Computed values

ZnBe2Te3 (space group Imm2, #44), (100) slab; r2SCAN+rVV10; ionization potential 5.5 eV
Cu2SiS3 (space group Cmc21), (100) surface; r2SCAN+rVV10; ionization potential 5.3 eV
Cu3VSe4 (space group P-43m, #215), (100) slab; r2SCAN meta-GGA; ionization potential 4.5 eV
corundum-type In2O3 (space group R-3c), (01-12) surface; r2SCAN+rVV10; ionization potential 6.2 eV [measured: In2O3 (Ia-3): ionisation energy 8.15 eV]
CsDyCdTe3 (space group Cmcm, #63), (010) slab; r2SCAN+rVV10 (remark: 4f levels left out); ionization potential 2.9 eV
stannite Cu2HgSiTe4, (001) slab; r2SCAN meta-GGA; ionization potential 4.8 eV
YAlSe3 (space group P2_1/c, #14), (100) slab; r2SCAN meta-GGA; ionization potential 6.7 eV
TbSnO3Cl (space group C2/m, #12), (001) slab; r2SCAN meta-GGA (remark: 4f levels left out); ionization potential 7.8 eV
Ac2MnO5 (space group Pnma, #62), (001) slab; r2SCAN meta-GGA; ionization potential 3.6 eV
NaCrP2O7 (space group C2), (100) surface; r2SCAN+U; ionization potential 5.0 eV
gamma-Sr2GeSe4, (110) slab; r2SCAN meta-GGA; ionization potential 6.0 eV
ScSb3Te6 (space group R-3m, #166), (0001) slab; r2SCAN+rVV10; ionization potential 5.3 eV
Mg2InAsN4 (space group Pmn2_1, #31), (010) slab; r2SCAN meta-GGA; ionization potential 4.8 eV
SmMoO4Cl (space group C2/m, #12), (001) slab; r2SCAN meta-GGA (remark: 4f levels left out); ionization potential 8.6 eV
SmMnSbO (space group P4/nmm), (102) surface; r2SCAN meta-GGA (remark: 4f levels left out); ionization potential 3.7 eV
ScInTe3 (space group Cmc2_1, #36), (010) slab; r2SCAN meta-GGA; ionization potential 5.5 eV
Mg2Al2Se4S (space group P-3m1, #164), (0001) slab; r2SCAN+rVV10; ionization potential 5.2 eV
CaLaCoNbO6 (space group Pc), (010) surface; r2SCAN meta-GGA; ionization potential 5.0 eV
MgZnS2 (space group P-4m2), (112) surface; r2SCAN meta-GGA; ionization potential 6.5 eV
Li2Cd2O3 (space group C2/m, #12), (201) slab; r2SCAN meta-GGA; ionization potential 4.2 eV
monoclinic Dy2O3 (space group C2/m), (20-1) surface; r2SCAN+rVV10 (remark: 4f levels left out); ionization potential 6.5 eV
PbBi2Te4 (space group R-3m, #166), (0001) slab; r2SCAN+rVV10; ionization potential 5.7 eV
Sc2SnTe4 (space group Pnma, #62), (100) slab; r2SCAN meta-GGA; ionization potential 5.1 eV
ZnCo2O4 (space group Fd-3m), (100) surface, no spin; r2SCAN+U; ionization potential 5.2 eV
AgCuCdSiSe4 (space group Pc, #7), (010) slab; r2SCAN meta-GGA; ionization potential 5.2 eV
AgIn2SbTe2 (space group I-4m2, #119), (001) slab; r2SCAN meta-GGA; ionization potential 5.0 eV
ZrMoO5 (space group C2/c, #15), (100) slab; r2SCAN meta-GGA; ionization potential 7.5 eV
HgCrTeO6 (space group C2/c, #15), (11-2) slab; r2SCAN meta-GGA; ionization potential 6.5 eV
RaZr2O5 (space group C2/m), (001) surface; r2SCAN meta-GGA; ionization potential 4.1 eV
ordered Mg0.5Hg0.5S (space group P-4m2, #115), (001) slab; r2SCAN meta-GGA; ionization potential 6.3 eV
SnAsSe (space group Pnna, #52), (001) slab; r2SCAN+rVV10; ionization potential 6.0 eV
InNb3O9 (space group Pmc2_1, #26), (210) slab; r2SCAN meta-GGA; ionization potential 7.7 eV